{"formula": "RaNiBr6", "sg": "R-3m", "case": "on the lattice of RaPdBr6", "xc": "r2SCAN", "mean nearest-neighbour distance [Å]": 2.547, "mean Ni-site bond distance (CN = 6) [Å]": 2.420}
{"formula": "ordered BaZnSi0.5Ge0.5", "sg": "P-6m2, no. 187", "case": "on the lattice of Ba2Zn2SiSn", "xc": "r2SCAN", "mean nearest-neighbour distance [Å]": 2.941, "mean Ge-site bond distance (CN = 3) [Å]": 2.613}
{"formula": "Ti3Al", "sg": "I4/mmm, no. 139", "case": "on the lattice of Ti3In", "xc": "r2SCAN", "mean nearest-neighbour distance [Å]": 2.865, "mean Al-site bond distance (CN = 12) [Å]": 2.945}
{"formula": "MgCdCu", "sg": "P4/nmm, no. 129", "case": "on the lattice of MgAgCu", "xc": "r2SCAN", "mean nearest-neighbour distance [Å]": 2.672, "mean Cd-site bond distance (CN = 14) [Å]": 3.081}
{"formula": "ZnAl4P4S", "sg": "R3m, no. 160", "case": "on the lattice of ZnGa4P4S", "xc": "HSE06", "mean nearest-neighbour distance [Å]": 2.338, "mean Al-site bond distance (CN = 4) [Å]": 2.360}
{"formula": "PbS2", "sg": "R-3m, no. 166", "case": "on the lattice of SnS2", "xc": "rVV10", "mean nearest-neighbour distance [Å]": 2.706, "mean Pb-site bond distance (CN = 6) [Å]": 2.706}
{"formula": "Hf2Ta2CN3", "sg": "P3m1, no. 156", "case": "on the lattice of Hf2Zr2CN3", "xc": "r2SCAN", "mean nearest-neighbour distance [Å]": 2.260, "mean Ta-site bond distance (CN = 6) [Å]": 2.277}
{"formula": "VCu3", "sg": "Pm-3m, no. 221", "case": "on the lattice of VIr3", "xc": "r2SCAN", "mean nearest-neighbour distance [Å]": 2.694, "mean Cu-site bond distance (CN = 12) [Å]": 2.694}
{"formula": "Lu2SbO2", "sg": "I4/mmm, no. 139", "case": "on the lattice of La2SbO2", "xc": "r2SCAN", "mean nearest-neighbour distance [Å]": 2.572, "mean Lu-site bond distance (CN = 4) [Å]": 2.263}
{"formula": "GdTeSe2O", "sg": "P4/nmm, no. 129", "case": "on the lattice of LaTeSe2O", "xc": "PBEsol", "mean nearest-neighbour distance [Å]": 2.543, "mean Gd-site bond distance (CN = 4) [Å]": 2.320}
{"formula": "Hf2NbAlC4", "sg": "Pmmm, no. 47", "case": "on the lattice of Hf2ZrAlC4", "xc": "r2SCAN", "mean nearest-neighbour distance [Å]": 2.279, "mean Nb-site bond distance (CN = 6) [Å]": 2.282}
{"formula": "BaZrO3", "sg": "I4/mcm, no. 140", "case": "+1.5% shear strain between [110] and [001]", "xc": "r2SCAN", "mean nearest-neighbour distance [Å]": 2.264, "shortest center-to-vertex distance in the Zr coordination polyhedron [Å]": 2.103, "longest Zr–neighbour distance in the first coordination sphere [Å]": 2.104}
{"formula": "Ti4AuCu", "sg": "P4/mmm, no. 123", "case": "on the lattice of Ti4NiCu", "xc": "r2SCAN", "mean nearest-neighbour distance [Å]": 2.667, "mean Au-site bond distance (CN = 8) [Å]": 2.761}
{"formula": "CsCl-type RuAl", "case": "-4.5% uniaxial strain along [111], other dimensions held", "xc": "r2SCAN", "mean nearest-neighbour distance [Å]": 2.466, "shortest center-to-vertex distance in the Al coordination polyhedron [Å]": 2.466, "longest Al–neighbour distance in the first coordination sphere [Å]": 2.570}
{"formula": "Lu2N", "sg": "R-3m, no. 166", "case": "on the lattice of Sc2N", "xc": "r2SCAN", "mean nearest-neighbour distance [Å]": 2.264, "mean Lu-site bond distance (CN = 3) [Å]": 2.264}
{"formula": "IrCu2Zn", "sg": "I4/mmm, no. 139", "case": "on the lattice of IrRh2Zn", "xc": "r2SCAN", "mean nearest-neighbour distance [Å]": 2.681, "mean Cu-site bond distance (CN = 12) [Å]": 2.686}
{"formula": "Ga3NP2", "sg": "I-4m2, no. 119", "case": "-3% uniaxial strain along [001], other dimensions held", "xc": "r2SCAN", "mean nearest-neighbour distance [Å]": 2.171, "shortest center-to-vertex distance in the N coordination polyhedron [Å]": 2.055, "longest N–neighbour distance in the first coordination sphere [Å]": 2.055}
{"formula": "TaIr3", "sg": "P63/mmc, no. 194", "case": "on the lattice of TaNi3", "xc": "r2SCAN", "mean nearest-neighbour distance [Å]": 2.526, "mean Ir-site bond distance (CN = 12) [Å]": 2.567}
{"formula": "BaBi2S4", "sg": "R-3m, no. 166", "case": "on the lattice of SrBi2S4", "xc": "r2SCAN+rVV10", "mean nearest-neighbour distance [Å]": 2.853, "mean Ba-site bond distance (CN = 6) [Å]": 3.066}
{"formula": "Ruddlesden-Popper Sr3Fe2O6", "case": "+1.5% shear strain between [001] and [110]", "xc": "r2SCAN", "remark": "not the ground state", "mean nearest-neighbour distance [Å]": 2.088, "shortest center-to-vertex distance in the Fe coordination polyhedron [Å]": 1.893, "longest Fe–neighbour distance in the first coordination sphere [Å]": 1.975}
{"formula": "Ni2SnSb", "sg": "R-3m, no. 166", "case": "on the lattice of Au2SnSb", "xc": "PBEsol", "mean nearest-neighbour distance [Å]": 2.688, "mean Ni-site bond distance (CN = 6) [Å]": 2.643}
{"formula": "YPt2Zn3", "sg": "Imm2, no. 44", "case": "on the lattice of YPt2Au3", "xc": "r2SCAN", "mean nearest-neighbour distance [Å]": 2.815, "mean first-shell distance at the Zn site [Å]": 2.984}
{"formula": "KTlGeCl6", "sg": "F-43m", "case": "on the lattice of CsKGeCl6", "xc": "HSE06", "mean nearest-neighbour distance [Å]": 2.600, "mean Tl-site bond distance (CN = 12) [Å]": 3.630}
{"formula": "Co3NCl2I", "sg": "Pm, no. 6", "xc": "r2SCAN+rVV10", "mean nearest-neighbour distance [Å]": 2.060, "lattice constant a [Å]": 5.741, "mean first-shell distance at the Co site [Å]": 1.812}
{"formula": "Ba3MoO6", "sg": "C2/m, no. 12", "case": "+2% biaxial strain in the (010) plane, other dimensions held", "xc": "r2SCAN", "mean nearest-neighbour distance [Å]": 2.157, "shortest center-to-vertex distance in the Ba coordination polyhedron [Å]": 2.618, "longest Ba–neighbour distance in the first coordination sphere [Å]": 2.821}
{"formula": "RbTaSCl4", "sg": "C2, no. 5", "case": "+2% biaxial strain in the (010) plane, other dimensions held", "xc": "PBEsol", "mean nearest-neighbour distance [Å]": 2.463, "shortest center-to-vertex distance in the Cl coordination polyhedron [Å]": 2.362, "longest Cl–neighbour distance in the first coordination sphere [Å]": 2.368}
{"formula": "In6AlAs6Sb", "sg": "R3m", "case": "on the lattice of In6AlP6Sb", "xc": "PBEsol", "mean nearest-neighbour distance [Å]": 2.537, "mean As-site bond distance (CN = 4) [Å]": 2.542}
{"formula": "ordered Ga0.75Al0.25As0.5Sb0.5", "sg": "R3m, no. 160", "case": "+2% uniaxial strain along [1-100], other dimensions held", "xc": "PBEsol", "mean nearest-neighbour distance [Å]": 2.530, "shortest center-to-vertex distance in the Ga coordination polyhedron [Å]": 2.468, "longest Ga–neighbour distance in the first coordination sphere [Å]": 2.662}
{"formula": "CaZn2GaAl", "sg": "Imm2", "case": "on the lattice of LaZn2GaAl", "xc": "r2SCAN", "mean nearest-neighbour distance [Å]": 2.662, "mean Ca-site bond distance (CN = 16) [Å]": 3.347}
{"formula": "ordered HfTa0.5Nb0.5Ge", "sg": "Immm, no. 71", "case": "+1.5% shear strain between [001] and [010]", "xc": "r2SCAN", "mean nearest-neighbour distance [Å]": 2.751, "shortest center-to-vertex distance in the Ta coordination polyhedron [Å]": 2.724, "longest Ta–neighbour distance in the first coordination sphere [Å]": 2.773}
{"formula": "ordered Mg0.25Cd0.75S", "sg": "C2/m, no. 12", "case": "on the lattice of MgCd3Se4", "xc": "r2SCAN", "mean nearest-neighbour distance [Å]": 2.645, "mean S-site bond distance (CN = 6) [Å]": 2.828}
{"formula": "NbMo2Si6", "sg": "C222, no. 21", "case": "+2% biaxial strain in the (001) plane, other dimensions held", "xc": "r2SCAN", "mean nearest-neighbour distance [Å]": 2.558, "shortest center-to-vertex distance in the Nb coordination polyhedron [Å]": 2.603, "longest Nb–neighbour distance in the first coordination sphere [Å]": 2.775}